Relaxed structures from a DFT study of In on Si's site at the Si core of the basal 90° Shockley partial in SiC (P63mc)

They can include metastable forms and reference structures, such as a clean host or a free molecule. Learned potentials proposed many of the starting structures, and made any amorphous part.

The defect in the dipole's cell (C448InSi447, charge +1), relaxed in r2SCAN:
896
Lattice="19.5527 -20.1928 -1.5565 17.7566 20.1928 1.5522 0 0 12.3107" pbc="T T T"
Si 8.973 -2.385 -0.185
C 8.888 -5.502 -0.063
C 26.401 -2.786 -0.099
C 17.583 -17.961 -0.011
Si 19.377 -17.339 -0.007
C 19.457 -15.448 -0.009
Si 15.95 -14.781 -0.01
Si 21.247 -14.824 -0.011
C 15.974 -12.896 -0.011
C 21.283 -12.923 -0.013
Si 14.209 -12.266 -0.011
Si 19.513 -12.287 -0.011
Si 24.853 -12.313 -0.019
C 14.203 -10.396 -0.012
C 19.517 -10.397 -0.011
C 24.862 -10.403 -0.014
Si 12.428 -9.784 -0.014
Si 17.74 -9.764 -0.011
Si 23.078 -9.765 -0.012
Si 28.431 -9.764 -0.015
C 12.409 -7.913 -0.019
C 17.714 -7.873 -0.01
C 23.062 -7.86 -0.009
C 28.439 -7.834 -0.009
Si 8.881 -7.35 -0.035
Si 14.167 -7.279 -0.012
Si 19.483 -7.244 -0.009
Si 24.842 -7.219 -0.009
Si 30.234 -7.214 -0.019
C 14.125 -5.404 -0.009
C 19.426 -5.354 -0.008
C 24.798 -5.323 -0.008
C 30.266 -5.304 -0.027
Si 10.642 -4.885 -0.019
Si 5.409 -4.811 -0.021
Si 15.869 -4.748 -0.006
Si 21.19 -4.715 -0.009
Si 26.578 -4.654 -0.003
Si 32.087 -4.692 -0.015
C 10.651 -3.055 -0.008
C 5.491 -2.925 -0.018
C 15.77 -2.856 0.001
C 21.074 -2.816 -0.012
C 32.21 -2.783 -0.036
Si 13.985 -2.253 0.004
Si 3.792 -2.238 0.011
Si 19.258 -2.203 -0.005
Si 24.611 -2.163 -0.022
Si 30.426 -2.126 -0.024
C 13.785 -0.366 0.028
C 19.058 -0.315 -0.001
C 36.008 -0.302 -0.002
C 4.056 -0.346 0.072
Si 5.934 0.243 0.123
Si 11.991 0.23 0.071
Si 27.228 0.589 0.338
Si 9.406 0.205 1.202
C 8.072 -3.027 1.363
Si 25.073 0.519 1.43
C 8.969 2.095 1.413
C 20.234 -17.979 1.535
C 22.121 -15.467 1.53
C 16.81 -15.427 1.529
Si 23.922 -14.852 1.522
Si 18.59 -14.804 1.529
C 13.327 -12.875 1.529
C 18.624 -12.911 1.528
C 23.953 -12.942 1.522
Si 16.859 -12.276 1.528
Si 22.178 -12.299 1.526
C 11.548 -10.405 1.526
C 16.858 -10.395 1.528
C 22.186 -10.402 1.527
C 27.538 -10.413 1.522
Si 9.771 -9.802 1.523
Si 15.083 -9.772 1.527
Si 20.405 -9.766 1.529
Si 25.759 -9.759 1.525
C 9.762 -7.939 1.511
C 15.059 -7.891 1.526
C 20.381 -7.867 1.53
C 25.757 -7.838 1.529
Si 11.527 -7.321 1.526
Si 16.819 -7.256 1.529
Si 22.157 -7.237 1.53
Si 27.544 -7.18 1.534
C 6.256 -5.455 1.516
C 11.506 -5.461 1.529
C 16.766 -5.371 1.532
C 22.103 -5.341 1.532
C 27.545 -5.247 1.544
Si 8.028 -4.875 1.457
Si 13.238 -4.785 1.529
Si 18.519 -4.728 1.532
Si 23.877 -4.698 1.532
Si 29.415 -4.655 1.533
C 2.891 -2.871 1.542
C 13.165 -2.895 1.542
C 18.406 -2.834 1.535
C 23.759 -2.796 1.533
C 29.68 -2.809 1.529
Si 6.373 -2.357 1.526
Si 11.394 -2.309 1.526
Si 16.605 -2.217 1.542
Si 21.93 -2.189 1.533
Si 33.131 -2.18 1.53
C 21.701 -0.299 1.53
C 33.356 -0.278 1.514
Si 19.894 0.326 1.54
Si 35.169 0.342 1.533
Si 29.984 0.463 1.517
C 19.729 2.219 1.542
Si 5.185 2.796 1.545
Si 10.754 2.757 1.516
Si 16.155 2.822 1.546
Si 21.47 2.866 1.541
Si 31.883 2.926 1.543
C 5.25 4.696 1.536
C 10.689 4.659 1.531
C 16.07 4.712 1.543
C 21.399 4.748 1.545
C 31.934 4.8 1.544
Si 7.058 5.306 1.509
Si 12.47 5.315 1.539
Si 17.838 5.355 1.543
Si 28.429 5.472 1.548
C 7.077 7.227 1.527
C 12.445 7.225 1.541
C 17.8 7.25 1.543
C 23.12 7.283 1.546
C 28.427 7.33 1.543
Si 10.655 7.852 1.538
Si 16.013 7.869 1.543
Si 21.341 7.889 1.544
Si 26.651 7.924 1.547
C 10.658 9.77 1.542
C 16.008 9.764 1.544
C 21.329 9.765 1.542
C 26.643 9.781 1.538
Si 14.229 10.401 1.544
Si 19.557 10.396 1.544
Si 24.866 10.387 1.54
C 14.252 12.309 1.547
C 19.572 12.287 1.545
C 24.864 12.253 1.535
Si 16.04 12.928 1.547
Si 21.347 12.899 1.542
C 16.097 14.825 1.55
C 21.389 14.781 1.543
Si 17.894 15.449 1.55
In 27.615 -2.119 1.586
C 11.155 -0.42 1.593
C 1.345 -0.317 1.553
C 16.394 -0.331 1.559
Si 3.155 0.303 1.569
Si 14.57 0.285 1.584
C 3.355 2.194 1.552
C 14.384 2.178 1.55
C 30.119 2.337 1.554
C 24.926 2.371 1.554
Si 26.67 3.01 1.597
C 26.667 4.856 1.571
Si 23.147 5.406 1.55
C 18.01 17.347 1.556
Si 16.263 17.992 1.552
C 28.241 -0.043 1.699
C 6.746 -0.522 1.759
C 8.277 -0.526 2.472
Si 8.808 -2.356 2.906
Si 8.88 -7.336 3.045
C 8.877 -5.478 3.02
Si 10.615 -4.829 3.049
C 24.408 -0.256 3.01
C 30.801 -0.239 3.031
Si 7.944 2.719 2.972
C 7.955 4.641 3.026
C 17.579 -17.961 3.069
Si 19.374 -17.338 3.072
C 19.454 -15.447 3.069
Si 15.955 -14.775 3.068
Si 21.245 -14.823 3.067
C 15.977 -12.894 3.068
C 21.281 -12.923 3.066
Si 14.21 -12.269 3.069
Si 19.512 -12.288 3.067
Si 24.855 -12.315 3.058
C 14.205 -10.4 3.067
C 19.517 -10.398 3.068
C 24.864 -10.404 3.064
Si 12.431 -9.789 3.065
Si 17.739 -9.765 3.068
Si 23.079 -9.765 3.066
Si 28.431 -9.763 3.063
C 12.415 -7.923 3.059
C 17.713 -7.874 3.069
C 23.063 -7.859 3.068
C 28.439 -7.833 3.072
Si 14.17 -7.28 3.063
Si 19.482 -7.245 3.069
Si 24.844 -7.218 3.068
Si 30.235 -7.215 3.078
C 14.128 -5.405 3.064
C 19.425 -5.355 3.072
C 24.802 -5.321 3.072
C 30.267 -5.304 3.092
Si 5.409 -4.817 3.065
Si 15.869 -4.746 3.071
Si 21.188 -4.716 3.071
Si 32.09 -4.697 3.079
Si 26.582 -4.649 3.104
C 5.497 -2.94 3.073
C 10.574 -2.935 3.056
C 15.766 -2.853 3.078
C 21.069 -2.82 3.073
C 32.222 -2.795 3.099
Si 3.787 -2.248 3.081
Si 13.976 -2.247 3.086
Si 19.256 -2.204 3.075
Si 24.637 -2.161 3.078
Si 30.449 -2.133 3.069
C 13.7 -0.365 3.14
C 3.973 -0.35 3.111
C 19.052 -0.317 3.075
C 36.004 -0.301 3.08
Si 5.768 0.241 3.147
Si 0.51 0.323 3.096
Si 17.248 0.311 3.087
Si 22.546 0.356 3.053
Si 32.574 0.38 3.066
C 6.07 2.131 3.068
C 11.664 2.12 3.086
C 17.074 2.204 3.083
C 22.36 2.244 3.081
C 32.717 2.267 3.081
Si 2.492 2.831 3.094
Si 13.454 2.783 3.09
Si 18.826 2.843 3.079
Si 24.073 2.931 3.101
Si 34.497 2.88 3.08
Si 29.292 3.019 3.089
C 13.379 4.681 3.081
C 18.744 4.729 3.081
C 24.034 4.8 3.098
C 29.304 4.863 3.084
Si 9.76 5.278 3.065
Si 15.158 5.335 3.082
Si 20.501 5.375 3.082
Si 31.077 5.449 3.082
Si 25.782 5.455 3.106
C 9.759 7.206 3.075
C 15.123 7.238 3.082
C 20.465 7.262 3.082
C 25.77 7.317 3.09
Si 7.978 7.86 3.069
Si 13.333 7.859 3.082
Si 18.683 7.878 3.082
Si 23.993 7.908 3.085
Si 29.311 7.928 3.083
C 13.333 9.766 3.083
C 18.673 9.765 3.082
C 23.983 9.772 3.08
Si 11.553 10.416 3.081
Si 16.898 10.399 3.083
Si 22.21 10.392 3.081
C 11.569 12.339 3.085
C 16.919 12.297 3.085
C 22.216 12.271 3.08
Si 13.365 12.95 3.085
Si 18.7 12.918 3.085
Si 23.989 12.871 3.074
C 18.754 14.808 3.087
C 13.413 14.854 3.087
Si 20.54 15.427 3.085
Si 15.224 15.466 3.088
C 15.34 17.368 3.091
Si 18.915 17.979 3.096
Si 11.82 0.221 3.188
C 27.532 2.408 3.158
C 26.408 -2.784 3.253
Si 27.868 0.611 3.41
Si 8.341 0.214 4.294
C 8.058 -3.006 4.496
Si 30.015 0.549 4.513
C 8.797 2.081 4.503
C 20.232 -17.978 4.609
C 22.12 -15.465 4.605
C 16.806 -15.432 4.608
Si 23.922 -14.851 4.597
Si 18.588 -14.807 4.608
C 13.323 -12.884 4.607
C 18.622 -12.913 4.607
C 23.953 -12.941 4.597
Si 16.858 -12.278 4.608
Si 22.178 -12.298 4.604
C 11.549 -10.406 4.603
C 16.857 -10.396 4.607
C 22.187 -10.399 4.606
C 27.538 -10.413 4.599
Si 9.772 -9.803 4.598
Si 15.083 -9.77 4.605
Si 20.406 -9.764 4.606
Si 25.758 -9.76 4.603
C 9.764 -7.942 4.584
C 15.058 -7.889 4.605
C 20.385 -7.864 4.608
C 25.756 -7.838 4.608
Si 11.526 -7.319 4.589
Si 16.819 -7.255 4.607
Si 22.161 -7.232 4.607
Si 27.543 -7.192 4.615
C 6.257 -5.461 4.597
C 11.504 -5.456 4.582
C 16.765 -5.371 4.61
C 22.109 -5.334 4.611
C 27.533 -5.266 4.632
Si 8.02 -4.866 4.556
Si 13.244 -4.796 4.603
Si 18.518 -4.728 4.611
Si 23.883 -4.682 4.61
Si 29.335 -4.621 4.606
C 2.894 -2.865 4.622
C 13.179 -2.916 4.613
C 18.404 -2.835 4.614
C 23.755 -2.775 4.624
C 29.336 -2.642 4.596
Si 11.413 -2.363 4.626
Si 6.377 -2.298 4.609
Si 16.605 -2.218 4.617
Si 21.925 -2.185 4.616
Si 33.148 -2.179 4.619
C 1.36 -0.317 4.644
C 16.406 -0.331 4.625
C 21.7 -0.297 4.589
C 33.365 -0.28 4.613
Si 14.595 0.288 4.641
Si 19.891 0.328 4.607
Si 35.17 0.342 4.621
Si 25.121 0.396 4.589
C 3.369 2.188 4.636
C 14.4 2.18 4.623
C 19.724 2.219 4.618
C 24.964 2.289 4.63
C 30.141 2.393 4.626
Si 10.685 2.685 4.599
Si 5.205 2.782 4.629
Si 16.162 2.825 4.621
Si 21.464 2.867 4.617
Si 31.903 2.947 4.622
C 10.656 4.619 4.61
C 5.257 4.686 4.616
C 16.074 4.713 4.62
C 21.396 4.75 4.621
C 31.941 4.814 4.621
Si 7.065 5.293 4.588
Si 12.453 5.295 4.616
Si 17.841 5.357 4.62
Si 23.141 5.418 4.626
Si 28.427 5.461 4.632
C 7.08 7.219 4.604
C 12.437 7.215 4.618
C 17.801 7.251 4.621
C 23.117 7.29 4.624
C 28.426 7.323 4.624
Si 10.652 7.853 4.615
Si 16.014 7.87 4.62
Si 21.339 7.891 4.622
Si 26.651 7.922 4.626
C 10.657 9.771 4.619
C 16.008 9.765 4.621
C 21.328 9.767 4.62
C 26.643 9.779 4.616
Si 14.23 10.403 4.621
Si 19.556 10.397 4.621
Si 24.867 10.389 4.617
C 14.251 12.311 4.623
C 19.571 12.286 4.623
C 24.866 12.257 4.612
Si 16.04 12.929 4.624
Si 21.346 12.899 4.62
C 16.097 14.826 4.627
C 21.389 14.779 4.622
Si 17.894 15.45 4.627
C 18.009 17.35 4.634
Si 16.261 17.993 4.633
Si 27.354 -2.095 4.677
C 6.595 -0.402 4.688
Si 3.183 0.298 4.669
Si 26.666 2.997 4.677
C 26.662 4.849 4.651
C 11.025 -0.533 4.837
C 26.916 -0.228 4.755
C 9.483 -0.554 5.514
Si 8.973 -2.385 5.971
C 17.58 -17.963 6.145
Si 19.376 -17.34 6.149
C 19.456 -15.449 6.146
Si 15.943 -14.789 6.146
Si 21.246 -14.824 6.145
C 15.97 -12.902 6.145
C 21.282 -12.923 6.143
Si 14.207 -12.269 6.144
Si 19.513 -12.288 6.145
Si 24.853 -12.313 6.136
C 14.203 -10.398 6.143
C 19.517 -10.397 6.145
C 24.863 -10.403 6.142
Si 12.428 -9.784 6.141
Si 17.74 -9.765 6.145
Si 23.082 -9.76 6.144
Si 28.433 -9.768 6.14
C 12.408 -7.913 6.136
C 17.714 -7.873 6.146
C 23.071 -7.848 6.146
C 28.442 -7.841 6.148
Si 8.881 -7.35 6.12
Si 14.167 -7.279 6.143
Si 19.483 -7.244 6.147
Si 24.854 -7.205 6.146
Si 30.234 -7.213 6.14
C 8.888 -5.502 6.092
C 14.125 -5.404 6.147
C 19.425 -5.354 6.149
C 30.26 -5.292 6.136
Si 10.642 -4.884 6.136
Si 5.409 -4.811 6.134
Si 15.868 -4.747 6.149
Si 21.188 -4.713 6.148
Si 32.082 -4.696 6.145
C 10.651 -3.054 6.147
C 5.492 -2.926 6.137
C 32.166 -2.785 6.141
Si 30.373 -2.126 6.123
C 24.268 -0.261 6.105
C 30.652 -0.224 6.091
Si 22.497 0.356 6.133
Si 32.516 0.376 6.134
C 11.69 2.121 6.142
Si 7.955 2.723 6.091
C 7.959 4.644 6.126
Si 9.761 5.281 6.144
Si 7.978 7.86 6.146
C 24.823 -5.288 6.152
Si 26.616 -4.627 6.184
C 15.768 -2.856 6.156
C 21.063 -2.815 6.152
Si 13.984 -2.253 6.159
Si 3.793 -2.238 6.167
Si 19.252 -2.202 6.154
Si 24.637 -2.135 6.167
C 13.785 -0.365 6.183
C 4.056 -0.346 6.228
C 19.056 -0.314 6.155
C 36.009 -0.303 6.156
Si 11.991 0.23 6.227
Si 0.504 0.324 6.171
Si 17.239 0.311 6.167
C 6.101 2.14 6.184
C 17.07 2.203 6.163
C 22.352 2.246 6.154
C 32.702 2.26 6.159
C 27.519 2.362 6.221
Si 2.489 2.834 6.168
Si 13.466 2.795 6.153
Si 18.825 2.842 6.16
Si 24.068 2.938 6.153
Si 34.49 2.874 6.161
Si 29.274 2.963 6.18
C 13.384 4.687 6.156
C 18.743 4.728 6.16
C 24.031 4.803 6.16
C 29.295 4.827 6.169
Si 15.161 5.338 6.157
Si 20.5 5.374 6.161
Si 31.067 5.435 6.162
Si 25.781 5.455 6.181
C 9.759 7.208 6.152
C 15.125 7.239 6.158
C 20.464 7.261 6.161
C 25.769 7.316 6.168
Si 13.335 7.858 6.156
Si 18.683 7.878 6.16
Si 23.992 7.908 6.163
Si 29.311 7.928 6.16
C 13.335 9.763 6.158
C 18.673 9.765 6.16
C 23.983 9.772 6.157
Si 11.555 10.409 6.16
Si 16.898 10.398 6.161
Si 22.21 10.392 6.159
C 11.576 12.326 6.165
C 16.919 12.298 6.163
C 22.216 12.27 6.158
Si 13.369 12.944 6.165
Si 18.7 12.918 6.162
Si 23.99 12.868 6.153
C 13.421 14.846 6.17
C 18.754 14.809 6.165
Si 20.541 15.43 6.164
Si 15.229 15.464 6.169
C 15.35 17.365 6.178
Si 18.917 17.979 6.177
C 26.565 -2.68 6.263
Si 5.935 0.243 6.279
Si 27.195 0.551 6.5
Si 9.406 0.205 7.357
C 8.072 -3.027 7.518
Si 8.028 -4.875 7.613
Si 25.068 0.535 7.58
C 8.969 2.095 7.569
C 20.235 -17.98 7.689
C 22.121 -15.467 7.685
C 16.807 -15.43 7.684
Si 23.922 -14.852 7.677
Si 18.588 -14.806 7.683
C 13.325 -12.879 7.684
C 18.622 -12.912 7.683
C 23.953 -12.942 7.677
Si 16.857 -12.278 7.682
Si 22.179 -12.297 7.681
C 11.548 -10.405 7.681
C 16.857 -10.397 7.682
C 22.188 -10.397 7.682
C 27.538 -10.414 7.678
Si 9.771 -9.802 7.679
Si 15.083 -9.772 7.682
Si 20.406 -9.763 7.684
Si 25.759 -9.76 7.68
C 9.762 -7.939 7.666
C 15.058 -7.891 7.681
C 20.386 -7.864 7.685
C 25.759 -7.836 7.684
Si 11.527 -7.321 7.681
Si 16.819 -7.256 7.684
Si 22.162 -7.23 7.685
Si 27.548 -7.198 7.689
C 6.256 -5.455 7.671
C 11.506 -5.461 7.684
C 16.764 -5.371 7.687
C 22.11 -5.333 7.687
C 27.554 -5.274 7.699
Si 13.238 -4.784 7.685
Si 18.516 -4.728 7.688
Si 23.884 -4.683 7.688
Si 29.382 -4.666 7.689
C 2.893 -2.871 7.697
C 13.165 -2.895 7.697
C 18.399 -2.834 7.691
C 23.765 -2.785 7.688
C 29.452 -2.761 7.689
Si 6.374 -2.357 7.682
Si 11.394 -2.309 7.682
Si 16.601 -2.217 7.698
Si 21.926 -2.184 7.688
Si 33.116 -2.181 7.686
C 11.155 -0.42 7.748
C 1.347 -0.317 7.708
C 16.392 -0.331 7.715
C 21.702 -0.296 7.684
C 33.354 -0.282 7.668
Si 3.156 0.303 7.724
Si 14.569 0.286 7.739
Si 19.894 0.328 7.695
Si 35.167 0.34 7.687
Si 29.937 0.405 7.678
C 3.356 2.193 7.707
C 14.384 2.178 7.706
C 19.729 2.22 7.697
C 30.089 2.293 7.712
C 24.92 2.381 7.707
Si 5.186 2.796 7.7
Si 10.754 2.757 7.671
Si 16.155 2.822 7.702
Si 21.469 2.867 7.696
Si 31.865 2.904 7.701
C 5.25 4.696 7.691
C 10.689 4.659 7.686
C 16.07 4.712 7.698
C 21.398 4.749 7.7
C 31.923 4.784 7.699
C 26.667 4.851 7.727
Si 7.058 5.306 7.664
Si 12.47 5.315 7.695
Si 17.838 5.355 7.698
Si 23.145 5.408 7.706
Si 28.427 5.467 7.704
C 7.077 7.227 7.682
C 12.445 7.225 7.696
C 17.8 7.25 7.699
C 23.119 7.284 7.702
C 28.426 7.327 7.698
Si 10.655 7.851 7.693
Si 16.013 7.869 7.698
Si 21.341 7.889 7.7
Si 26.651 7.925 7.703
C 10.658 9.768 7.698
C 16.008 9.764 7.699
C 21.329 9.765 7.698
C 26.643 9.781 7.693
Si 14.23 10.4 7.699
Si 19.557 10.396 7.699
Si 24.866 10.387 7.695
C 14.253 12.307 7.703
C 19.572 12.286 7.7
C 24.864 12.253 7.69
Si 16.041 12.927 7.703
Si 21.347 12.899 7.698
C 16.098 14.823 7.707
C 21.39 14.781 7.699
Si 17.895 15.448 7.706
C 18.011 17.346 7.714
Si 16.264 17.992 7.713
Si 27.653 -2.108 7.75
Si 26.666 3.002 7.752
C 6.746 -0.522 7.914
C 28.163 -0.24 7.86
C 8.277 -0.526 8.627
Si 8.808 -2.356 9.061
Si 7.944 2.719 9.127
C 17.58 -17.962 9.222
Si 19.374 -17.338 9.225
C 19.455 -15.447 9.223
Si 15.954 -14.776 9.224
Si 21.245 -14.822 9.221
C 15.977 -12.894 9.223
C 21.281 -12.922 9.219
Si 14.21 -12.269 9.223
Si 19.512 -12.287 9.221
Si 24.855 -12.315 9.213
C 14.205 -10.4 9.222
C 19.517 -10.397 9.222
C 24.864 -10.404 9.218
Si 12.431 -9.789 9.219
Si 17.74 -9.765 9.222
Si 23.082 -9.761 9.221
Si 28.433 -9.768 9.219
C 12.415 -7.923 9.215
C 17.714 -7.874 9.223
C 23.071 -7.849 9.223
C 28.442 -7.841 9.226
Si 8.88 -7.336 9.2
Si 14.169 -7.28 9.218
Si 19.482 -7.244 9.224
Si 24.854 -7.207 9.224
Si 30.234 -7.213 9.231
C 8.876 -5.478 9.175
C 14.128 -5.405 9.22
C 19.424 -5.355 9.225
C 24.824 -5.292 9.223
C 30.261 -5.293 9.24
Si 5.41 -4.817 9.221
Si 10.615 -4.829 9.205
Si 15.868 -4.746 9.226
Si 21.187 -4.714 9.224
Si 32.087 -4.702 9.231
Si 26.618 -4.632 9.226
C 5.498 -2.94 9.229
C 10.574 -2.935 9.212
C 15.764 -2.853 9.234
C 21.061 -2.819 9.22
C 32.181 -2.799 9.236
C 26.567 -2.688 9.201
Si 3.788 -2.248 9.237
Si 13.975 -2.247 9.242
Si 19.251 -2.203 9.227
Si 24.668 -2.136 9.196
Si 30.401 -2.13 9.235
C 19.052 -0.316 9.23
C 30.794 -0.25 9.181
C 36.006 -0.302 9.232
C 24.413 -0.243 9.16
Si 17.247 0.312 9.242
Si 22.549 0.36 9.207
Si 32.565 0.372 9.217
C 6.07 2.131 9.223
C 11.664 2.12 9.242
C 17.074 2.204 9.238
C 22.359 2.246 9.237
C 32.71 2.26 9.235
Si 2.492 2.831 9.249
Si 13.454 2.783 9.245
Si 18.826 2.844 9.235
Si 34.492 2.877 9.235
Si 29.284 3.006 9.246
C 7.955 4.641 9.181
C 13.379 4.68 9.236
C 18.744 4.729 9.237
C 29.301 4.854 9.238
Si 9.76 5.277 9.22
Si 15.158 5.335 9.238
Si 20.501 5.375 9.238
Si 31.073 5.444 9.238
C 9.758 7.205 9.23
C 15.124 7.238 9.237
C 20.465 7.262 9.238
C 25.769 7.318 9.244
Si 7.978 7.859 9.225
Si 13.334 7.858 9.237
Si 18.683 7.878 9.237
Si 23.993 7.908 9.24
Si 29.311 7.927 9.237
C 13.333 9.765 9.238
C 18.673 9.764 9.237
C 23.982 9.772 9.235
Si 11.553 10.414 9.237
Si 16.899 10.398 9.238
Si 22.21 10.392 9.236
C 11.57 12.339 9.241
C 16.92 12.296 9.24
C 22.216 12.271 9.236
Si 13.367 12.947 9.24
Si 18.7 12.917 9.24
Si 23.989 12.871 9.229
C 18.756 14.807 9.243
C 13.413 14.851 9.242
Si 20.541 15.427 9.24
Si 15.224 15.464 9.244
C 15.329 17.367 9.246
C 13.699 -0.365 9.296
C 3.973 -0.35 9.267
Si 5.768 0.241 9.302
Si 11.82 0.221 9.343
Si 0.511 0.323 9.25
C 27.531 2.378 9.298
Si 24.071 2.934 9.257
C 24.033 4.802 9.254
Si 25.781 5.456 9.258
Si 18.918 17.978 9.251
Si 27.861 0.572 9.577
Si 8.341 0.214 10.449
C 9.763 -7.942 10.739
Si 11.525 -7.319 10.745
C 11.504 -5.456 10.737
Si 8.02 -4.866 10.712
C 8.058 -3.006 10.652
C 23.758 -2.776 10.732
C 21.704 -0.297 10.741
Si 30.002 0.546 10.663
C 8.797 2.081 10.658
Si 7.065 5.293 10.743
C 20.232 -17.978 10.764
C 22.12 -15.465 10.759
C 16.809 -15.429 10.762
Si 23.922 -14.851 10.752
Si 18.59 -14.806 10.762
C 13.324 -12.88 10.762
C 18.623 -12.912 10.761
C 23.953 -12.941 10.752
Si 16.859 -12.275 10.762
Si 22.178 -12.298 10.757
C 11.549 -10.405 10.758
C 16.858 -10.395 10.761
C 22.187 -10.4 10.759
C 27.538 -10.414 10.755
Si 9.772 -9.803 10.753
Si 15.083 -9.77 10.76
Si 20.406 -9.764 10.761
Si 25.758 -9.761 10.758
C 15.058 -7.888 10.759
C 20.384 -7.865 10.762
C 25.755 -7.84 10.762
Si 16.819 -7.255 10.762
Si 22.161 -7.232 10.763
Si 27.542 -7.193 10.764
C 6.257 -5.461 10.753
C 16.765 -5.371 10.764
C 22.109 -5.335 10.761
C 27.531 -5.268 10.769
Si 13.244 -4.796 10.759
Si 18.518 -4.728 10.765
Si 23.883 -4.684 10.759
Si 29.335 -4.62 10.77
C 2.894 -2.865 10.777
C 13.179 -2.916 10.769
C 18.404 -2.835 10.768
C 29.335 -2.639 10.773
Si 11.413 -2.363 10.782
Si 6.377 -2.298 10.765
Si 16.605 -2.218 10.773
Si 21.928 -2.185 10.75
Si 33.149 -2.179 10.758
Si 27.349 -2.098 10.801
C 6.595 -0.402 10.844
C 1.36 -0.317 10.799
C 16.407 -0.331 10.78
C 33.367 -0.281 10.76
Si 3.183 0.298 10.824
Si 14.595 0.287 10.796
Si 19.893 0.328 10.762
Si 35.17 0.342 10.772
Si 25.121 0.394 10.75
C 3.369 2.188 10.791
C 14.4 2.18 10.779
C 19.725 2.219 10.774
C 24.964 2.288 10.784
C 30.141 2.392 10.779
Si 10.685 2.684 10.754
Si 5.205 2.782 10.784
Si 16.162 2.825 10.777
Si 21.465 2.866 10.774
Si 31.9 2.946 10.776
Si 26.667 2.996 10.819
C 10.656 4.618 10.766
C 5.257 4.686 10.771
C 16.074 4.713 10.775
C 21.397 4.749 10.777
C 26.663 4.848 10.796
C 31.942 4.813 10.776
Si 12.453 5.295 10.772
Si 17.841 5.356 10.776
Si 23.141 5.417 10.783
Si 28.427 5.461 10.784
C 7.08 7.219 10.76
C 12.437 7.214 10.773
C 17.801 7.251 10.776
C 23.117 7.29 10.779
C 28.427 7.324 10.777
Si 10.653 7.851 10.77
Si 16.014 7.869 10.776
Si 21.339 7.891 10.777
Si 26.651 7.922 10.78
C 10.658 9.768 10.774
C 16.008 9.764 10.777
C 21.328 9.767 10.775
C 26.643 9.779 10.771
Si 14.23 10.402 10.776
Si 19.557 10.396 10.777
Si 24.867 10.389 10.772
C 14.253 12.309 10.778
C 19.571 12.286 10.778
C 24.865 12.257 10.767
Si 16.041 12.928 10.779
Si 21.346 12.898 10.776
C 16.099 14.824 10.78
C 21.389 14.779 10.777
Si 17.895 15.449 10.782
C 18.011 17.349 10.786
Si 16.263 17.992 10.784
C 26.902 -0.232 10.927
C 11.025 -0.533 10.992
C 9.483 -0.554 11.669
C 30.672 -0.213 12.242
Si 7.955 2.723 12.246
C 24.269 -0.272 12.26
Si 0.503 0.325 12.326
Si 17.241 0.311 12.322
Si 22.5 0.352 12.291
Si 32.523 0.38 12.283
C 6.101 2.14 12.34
C 11.691 2.121 12.298
C 17.071 2.203 12.318
C 22.354 2.244 12.31
C 32.71 2.265 12.312
Si 2.489 2.834 12.323
Si 13.466 2.795 12.309
Si 18.826 2.841 12.315
Si 24.072 2.934 12.309
Si 34.494 2.876 12.314
Si 29.28 2.977 12.331
C 7.959 4.644 12.281
C 13.384 4.687 12.311
C 18.743 4.728 12.315
C 24.033 4.8 12.316
C 29.299 4.838 12.322
Si 9.76 5.281 12.3
Si 15.161 5.338 12.312
Si 20.501 5.373 12.316
Si 31.071 5.441 12.316
Si 25.783 5.453 12.332
C 9.759 7.208 12.308
C 15.125 7.239 12.314
C 20.465 7.261 12.316
C 25.77 7.315 12.321
Si 7.978 7.86 12.302
Si 13.335 7.858 12.311
Si 18.683 7.878 12.316
Si 23.993 7.908 12.318
Si 29.312 7.929 12.315
C 13.335 9.763 12.313
C 18.673 9.764 12.316
C 23.983 9.772 12.312
Si 11.555 10.409 12.313
Si 16.898 10.398 12.316
Si 22.21 10.392 12.314
C 11.576 12.326 12.316
C 16.919 12.297 12.318
C 22.216 12.27 12.313
Si 13.369 12.944 12.318
Si 18.7 12.918 12.317
Si 23.99 12.868 12.308
C 13.421 14.845 12.32
C 18.755 14.809 12.32
Si 20.541 15.43 12.319
Si 15.229 15.463 12.32
C 15.351 17.364 12.319
Si 18.917 17.979 12.331
C 27.518 2.394 12.361
